| crystal | symmetry | system | functional | result |
|---|---|---|---|---|
| Cr4Fe | C2/m | (0 1 0)-oriented surface, t_film = 8.0 Å | PBEsol | average nearest-neighbor distance ⟨dNN⟩ 2.346 Å; film thickness t from the outermost nuclear positions 5.918 Å; shortest interatomic contact 2.322 Å |
| AlY2Zn | Fm-3m | (1 1 0)-oriented surface, t_film = 12.6 Å | r²SCAN | average nearest-neighbor distance ⟨dNN⟩ 3.071 Å; film thickness t from the outermost nuclear positions 10.25 Å; shortest interatomic contact 3.004 Å |
| Co2Ge2Y | I4/mmm | (1 0 0)-oriented surface, t_film = 7.8 Å | r²SCAN | average nearest-neighbor distance ⟨dNN⟩ 2.407 Å; film thickness t from the outermost nuclear positions 6.409 Å; shortest interatomic contact 2.248 Å |
| CaO3 | Aea2 | (100) surface, 11.3 Å film | HSE06 | average nearest-neighbor distance ⟨dNN⟩ 1.661 Å; film thickness t from the outermost nuclear positions 10.08 Å; shortest interatomic contact 1.425 Å |
| AuPd8 | I4/mmm | (1 0 0)-oriented surface, t_film = 8.3 Å | r²SCAN | average nearest-neighbor distance ⟨dNN⟩ 2.702 Å; film thickness t from the outermost nuclear positions 6.808 Å; shortest interatomic contact 2.696 Å |
| Co3Fe2Ga | P-3m1 | (10-10)-oriented surface, t_film = 3.4 Å | r²SCAN | average nearest-neighbor distance ⟨dNN⟩ 2.349 Å; film thickness t from the outermost nuclear positions 2.440 Å; shortest interatomic contact 2.224 Å |
| Hg3Se4Sn | I-42m | (1 0 0)-oriented surface, t_film = 15.7 Å | r²SCAN | average nearest-neighbor distance ⟨dNN⟩ 2.589 Å; film thickness t from the outermost nuclear positions 15.04 Å; shortest interatomic contact 2.461 Å |
| Hf3S4Se2 | P31m | two-dimensional structure, 1L | HSE06+D3 | average nearest-neighbor distance ⟨dNN⟩ 2.561 Å; thickness excluding van der Waals radii 3.013 Å; cell length a 6.339 Å |